Simulation summary

LDA gives trigonal PRb2SbSn2 (space group P3m1, no. 156) a lowest zone-centre optic mode frequency (negative when imaginary) of 38.06 cm-1.
r2SCAN predicts that D03 Fe3Ge (+2.4% axial strain along [111] at fixed cross-section) has a lowest zone-centre optic mode frequency (negative when imaginary) of 169.9 cm-1.
HSE06 predicts that triclinic CuF6Sn (space group P-1, no. 2) (-3% uniaxial strain parallel to [010]) has a lowest zone-centre optic mode frequency (negative when imaginary) of 89.20 cm-1.
PBEsol gives rhombohedral INaO6Sr2 (space group R-3, no. 148) a lowest zone-centre optic mode frequency (negative when imaginary) of 39.83 cm-1, an ε_∞ (isotropic average) of 3.446, a directionally averaged long-wavelength refractive index of 1.856 and an extraordinary minus ordinary refractive index of 0.002.
PBEsol predicts that rhombohedral CsLaSSe (space group R3m, no. 160) has a lowest zone-centre optic mode frequency (negative when imaginary) of 54.24 cm-1, an ε_∞ (isotropic average) of 5.236, a lattice thermal conductivity (κ_xx + κ_yy + κ_zz)/3 at room temperature of 2.038 W m⁻¹ K⁻¹, a lattice thermal conductivity perpendicular to the c axis at room temperature of 2.349 W m⁻¹ K⁻¹, a κ_L along the c axis at room temperature of 1.414 W m⁻¹ K⁻¹ and an average κ_L at room temperature (isotopically pure) of 2.046 W m⁻¹ K⁻¹.
PET-OMAD-S+D3(BJ) (machine-learned potential) predicts that SrCuLaSe3 (space group P21/m) has a lowest zone-centre optic mode frequency (negative when imaginary) of 40.18 cm-1, a lattice thermal conductivity (κ_xx + κ_yy + κ_zz)/3 at room temperature of 1.435 W m⁻¹ K⁻¹ and an average κ_L at room temperature (isotopically pure) of 1.443 W m⁻¹ K⁻¹.
r2SCAN gives cubic Laves phase Cr2Ta a lowest zone-centre optic mode frequency (negative when imaginary) of 154.8 cm-1.
rVV10 predicts that triclinic tungsten tetrachloride oxide (WOCl4) (space group P-1, no. 2) has a lowest zone-centre optic mode frequency (negative when imaginary) of 41.11 cm-1.
HSE06 gives orthorhombic PbSc (space group Cmcm, no. 63) a lowest zone-centre optic mode frequency (negative when imaginary) of 36.23 cm-1.
PBEsol predicts that monoclinic BaCaNi (space group P2_1/m, no. 11) (+1% uniaxial strain parallel to [100]) has a lowest zone-centre optic mode frequency (negative when imaginary) of 50.33 cm-1.
PET-OMat-S (machine-learned potential) predicts that orthorhombic Cl2CuLi4N (space group Immm, no. 71) has a lowest zone-centre optic mode frequency (negative when imaginary) of 94.29 cm-1.
r2SCAN predicts that rhombohedral Hg4MgS4Se (space group R3m, no. 160) has a lowest zone-centre optic mode frequency (negative when imaginary) of 18.19 cm-1.
HSE12s gives MgRhCuGa (space group F-43m) a lowest zone-centre optic mode frequency (negative when imaginary) of 120.6 cm-1.
SevenNet-0 (machine-learned potential) gives Ca2GeO4 (space group Pbam) a lowest zone-centre optic mode frequency (negative when imaginary) of -44.53 cm-1.
HSE06 gives trigonal AlAs2In5P4 (space group P3m1, no. 156) (ε_biax = +0.8% in the (0001) plane) a lowest zone-centre optic mode frequency (negative when imaginary) of 34.22 cm-1.
When unstrained BiAsO4 (tetrarooseveltite, scheelite type, I41/a) is measured, the refractive index is 2.2 (at 589 nm, mean index). PBEsol predicts that tetrarooseveltite (bismuth orthoarsenate) (biaxially strained by -1.5% in the (110) plane, cell otherwise fixed) has a lowest zone-centre optic mode frequency (negative when imaginary) of 85.21 cm-1, an ε_∞ (isotropic average) of 5.498 and a directionally averaged long-wavelength refractive index of 2.345.